r2SCAN+rVV10 predicts that monoclinic RbCuTe2 (space group P2_1/c, #14) has a magnetic moment per atom of 0.00 μ_B/atom.
RPBE gives orthorhombic MgRuB (space group Fddd, #70) (remark: −2.20 eV on another face) a CO adsorption energy (RPBE) of -1.81 eV.
r²SCAN predicts that a neutral O vacancy in Sr2GaTaO6 (space group I4/m) (O-rich) has a formation enthalpy of 6.04 eV.
r²SCAN gives tetragonal Hf2In4Ga (space group P4/mbm, #127) a formation enthalpy of -0.29 eV atom⁻¹.
HSE06 predicts that orthorhombic CsLaZnTe3 (space group Cmcm, #63) has a calculated direct gap E_g^dir of 2.29 eV. In the lab, CsLaZnTe3 (Cmcm) shows a band gap of 2.12 eV (orthorhombic, approximate).
r²SCAN predicts that scheelite-type SrMoO4 (space group I41/a) has an electronic dielectric permittivity ε_el (r2SCAN meta-GGA) of 3.46.
r²SCAN gives Li2SiO3 (space group Cmc21) a crystallographic density D_x of 2.55 g/cc, a formation energy with respect to competing phases of -42 meV/atom and a cohesive energy of 5.44 eV atom⁻¹. Experiment gives Li2SiO3 (Cmc21) a density of 2.52 g/cm³.
r2SCAN+rVV10 predicts that triclinic AgVAs2Se6 (space group P1, #1) has an exfoliation energy (E_exf) of 17.3 meV Å⁻².